Computed values

1. AgZn2InSe4 (I-42m): DFT (r2SCAN) lowest optical phonon frequency at Γ (imaginary shown as negative) 45.04 cm^-1
2. LiSi2P3 (Imm2): DFT (r2SCAN) lowest optical phonon frequency at Γ (imaginary shown as negative) 99.73 cm^-1
3. Hf2TiZr6Ag3 (Cmmm), +1.5% biaxial strain in the (001) plane: DFT-PBEsol lowest optical phonon frequency at Γ (imaginary shown as negative) 80.24 cm^-1
4. HgZn3STe3 (R3m), on the lattice of HgCd3STe3: PET-OMAD-S+D3(BJ) (machine-learned potential) lowest optical phonon frequency at Γ (imaginary shown as negative) 24.70 cm^-1